First-principles data

According to DFT-r2SCAN, a neutral Hf-on-Ni antisite in Hf4NiSi [P4/mcc] (24-atom cell, from the pure elements) has a formation energy of 2.40 eV.
At the SevenNet-l3i5 (machine-learned potential) level, a neutral Ir-site vacancy in Cs2IrF6 (caesium hexafluoroiridate(IV)) [Fm-3m] (36-atom cell, from the pure elements) shows a formation energy of 6.62 eV.
According to DFT-r2SCAN, the neutral In self-interstitial in ordered In0.75Al0.25As [P-4m2] (32-atom cell, from the pure elements) (remark: doubtful) has a formation energy of 3.51 eV.
At the DFT-r2SCAN level, a neutral In vacancy in Mg2TiRh4In [P4/mmm] (32-atom cell, from the pure elements) shows a formation energy of 3.93 eV.
According to DFT-r2SCAN, a neutral Ca-on-La antisite defect in Ca2La2Ru [P4/mmm] (30-atom cell, from the pure elements) has a formation energy of 0.20 eV.
According to DFT-r2SCAN, a neutral Hf-on-In antisite in Hf6PtIn2 [P-62m] (27-atom cell, from the pure elements) has a formation energy of 0.86 eV.
According to r²SCAN+rVV10, a neutral O-site vacancy (site 3 of 7) in LiBi4Nb3O14 [C2/c] (44-atom cell, from the pure elements) has a formation energy of 4.72 eV.
According to MACE-MPA-0 (machine-learned potential), a neutral Ni-site vacancy (5-fold site) in YNi3Si3 [I4/mmm] (28-atom cell, from the pure elements) has a formation energy of 1.90 eV.
According to DFT-HSE06, a neutral Ir-site vacancy (site 1 of 3) in La2Ir4ZnGe3 [P-4m2] (30-atom cell, from the pure elements) (remark: doubtful: it includes the strain energy of another functional's geometry) has a formation energy of 1.90 eV.
According to r²SCAN+SOC, a neutral Ti-on-Hf antisite defect in HfWTi3C5 [R3m] (40-atom cell, from the pure elements) (remark: doubtful: it includes the strain energy of another functional's geometry) has a formation energy of -0.02 eV.
According to GAM, a neutral Ag-site vacancy (10-fold site) in Ag5F3Br2 [C2/m] (30-atom cell, from the pure elements) (remark: doubtful: it includes the strain energy of another functional's geometry) has a formation energy of 0.50 eV.
At the PET-OMAD-S+D3(BJ) (machine-learned potential) level, a neutral Sb vacancy (site 3 of 7) in InGa6Sb7 [P1] (28-atom cell, from the pure elements) shows a formation energy of 2.70 eV.
At the MS0 level, a neutral Sn-on-Ti antisite defect in WTi2SnS8 [C2/m] (36-atom cell, from the pure elements) (remark: doubtful: it includes the strain energy of another functional's geometry) shows a formation energy of 3.27 eV.
At the r²SCAN+D3(BJ) level, a neutral Nb-site vacancy (site 2 of 4) in Nb15Ru [Pm-3m] (32-atom cell, Nb-rich) shows a formation energy of 2.42 eV.
According to DFT-HSE06, a neutral Sn vacancy in In10Sn4Bi [I4/m] (30-atom cell, from the pure elements) (remark: doubtful: it includes the strain energy of another functional's geometry) has a formation energy of -0.32 eV.
At the MACE-MPA-0 (machine-learned potential) level, a neutral Se-site vacancy (site 8 of 8) in Pt5SSe8Te [P3m1] (45-atom cell, from the pure elements) (remark: doubtful: it includes the strain energy of another functional's geometry) shows a formation energy of 1.19 eV.
At the rMS-RPBEl level, a neutral Fe-site vacancy in FeRh2Al3 [P4/mmm] (24-atom cell, from the pure elements) (remark: doubtful: it includes the strain energy of another functional's geometry) shows a formation energy of 1.12 eV.
According to DFT-PBEsol, a neutral K vacancy in K2Se5 [C2/m] (28-atom cell, K-rich) has a formation energy of 2.70 eV.
According to DFT-HSE06, a neutral Sb-site vacancy in La5Ge2Sb [Fmmm] (32-atom cell, from the pure elements) (remark: doubtful: it includes the strain energy of another functional's geometry) has a formation energy of 3.93 eV.
According to DFT-HSE06, a neutral Ba-site vacancy (11-fold site) in Ba2SiSSe3 [P2_1/m] (28-atom cell, from the pure elements) (remark: doubtful: it includes the strain energy of another functional's geometry) has a formation energy of 7.74 eV.
According to MACE-MPA-0 (machine-learned potential), a neutral Hf-site vacancy in HfSe [P6_3/mmc] (36-atom cell, Se-rich) has a formation energy of -1.79 eV.
At the DFT-PBEsol level, a neutral Co-site vacancy in CoPt2Al [P4/mmm] (32-atom cell, from the pure elements) shows a formation energy of 0.66 eV.
At the r²SCAN+SOC level, a neutral Pd interstitial in Ca2Pd4AlGe3 [P-4m2] (30-atom cell, from the pure elements) (remark: doubtful: it includes the strain energy of another functional's geometry) shows a formation energy of 0.80 eV.
According to TM, a neutral Bi-on-Au antisite in PdAuBi6 [R-3] (32-atom cell, from the pure elements) (remark: doubtful: it includes the strain energy of another functional's geometry) has a formation energy of 0.35 eV.